Computed values

1. RuO4 + H2 → RuO2(OH)2 (addition, gas phase): ωB97M-V//ωB97X-D3(BJ) (remark: not checked against measurements) heat of reaction ΔH at 298 K -288.2 kJ mol⁻¹, Gibbs free energy of reaction at 100 °C and 1 bar -254.3 kJ mol⁻¹, Gibbs free energy of reaction at 200 °C and 1 bar -244.9 kJ mol⁻¹, Gibbs free energy of reaction at 300 °C and 1 bar -235.5 kJ mol⁻¹, Gibbs free energy of reaction at 400 °C and 1 bar -226.0 kJ mol⁻¹